First-principles data

| Crystal | Space group | Case | Functional | Remark | Result |
|---|---|---|---|---|---|
| c-elemental silicon | - | nearest-neighbor O_i–N_i pair, charge 0, spin 1/2, about Cs symmetry, nucleus: Si with 1 N at 1.72 Å and 2 Si at 2.29 Å, with the most spin | DFT-HSE06 | this charge is never the stable one | spin-up minus spin-down electron count in the atom's Voronoi cell 0.431 electrons; s-projected spin magnetization within the atom's PAW sphere 0.023 electrons; integrated p spin density inside the atomic PAW sphere 0.149 electrons; d-orbital spin population in the atom's PAW sphere 0.003 electrons |
| α-quartz SiO2 | P3221 | Ag on Si's site, charge -2, spin 1/2, about C2 symmetry, nucleus: Ag with 4 O at 1.98 to 2.19 Å, part of the defect and with the most spin | DFT-HSE06 | - | spin-up minus spin-down electron count in the atom's Voronoi cell 0.588 electrons; s-projected spin magnetization within the atom's PAW sphere 0.010 electrons; integrated p spin density inside the atomic PAW sphere 0.003 electrons; d-orbital spin population in the atom's PAW sphere 0.532 electrons |
| β-trisilicon tetranitride | No. 176 | nearest-neighbor V_N–C_N pair, charge +1, spin 1/2, on the N site with 3 Si at a mean 1.74 Å and the N site with 3 Si at a mean 1.74 Å, about C1 symmetry, nucleus: Si with 2 N at 1.74 Å and 1 C at 1.85 Å, 1.85 Å from the atom with the most spin | r²SCAN on HSE06 geometries | this charge is never the stable one | spin-up minus spin-down electron count in the atom's Voronoi cell 0.001 electrons |
| monoclinic HfO2 | P21/c | interstitial Li, charge 0, spin 1/2, about C1 symmetry, nucleus: Hf with 7 O at 2.05 to 2.23 Å, 3.3 Å from the atom with the most spin | r²SCAN on HSE06 geometries | this charge is never the stable one | spin-up minus spin-down electron count in the atom's Voronoi cell 0.034 electrons |
| 4H-carborundum | - | nearest-neighbor V_C–Ti_Si pair, 4H polytype, charge -1, spin 1/2, on the hexagonal site of C and the quasi-cubic site of Si, about Cs symmetry, nucleus: C with 4 Si at 1.86 to 1.89 Å, 3.61 Å from the atom with the most spin, mean of 2 alike | r²SCAN on HSE06 geometries | - | spin-up minus spin-down electron count in the atom's Voronoi cell 0.014 electrons |
| InGaZnO<sub>4</sub> | No. 10 | substitutional technetium on the gallium site, Ga and Zn ordered in rows, charge +3, spin 1/2, about Cs symmetry, nucleus: Tc with 5 O at 1.76 to 2.11 Å, part of the defect and with the most spin | DD-PBE0 on HSE06 geometries | - | spin-up minus spin-down electron count in the atom's Voronoi cell 0.703 electrons |